Benchmark for GdMo6S8 (R-3)

Band gap
- calculated, DFT (r2SCAN): 0.00 eV
- experiment: 0 eV (Chevrel phase, a metal, no gap)